Calculations on MnVO4 (C2/m, monoclinic) with r2SCAN+U shifted to the HSE06 gap yield a static refractive index n(0) of 2.26, a high-frequency dielectric constant of 5.13, an index of refraction n for 589 nm light of 2.38, a Δn (long-wavelength limit) of 0.166, a 589 nm birefringence of 0.197 and an Abbe number V_d of 14.